r2SCAN+rVV10 gives a free-standing HfO2 slab (parent phase: polar orthorhombic Pca21, orientation: (011), cation layers: 8) (polar axis [001], H2O-covered surfaces (4 H2O/37 Å² each)) (remark: not checked against measurements) an energy of the parent bulk crystal relative to the bulk monoclinic (P21/c) phase of 44.8 meV per cation.
r2SCAN on r2SCAN+rVV10 geometries predicts that a free-standing Hf0.5Zr0.5O2 slab (parent phase: polar orthorhombic Pca21, orientation: (001), cation layers: 6) ([001] polar axis, layer-by-layer Hf/Zr ordering, HF adsorption on both faces (2 per face per 26 Å²), faces assigned by as-cut polarity) (remark: not checked against measurements) has an energy of the parent bulk crystal relative to the bulk monoclinic (P21/c) phase of 55.3 meV per cation.
PBEsol on r2SCAN+rVV10 geometries predicts that a free-standing (001) film of 6 cation layers cut from polar orthorhombic (Pca21) ZrO2 (polar axis c, with 1 NH3 taken up on each face per 27 Å² cell, faces named by its polarization as cut) (remark: not checked against measurements) has an energy of the parent bulk crystal relative to the bulk monoclinic (P21/c) phase of 52.3 meV per cation.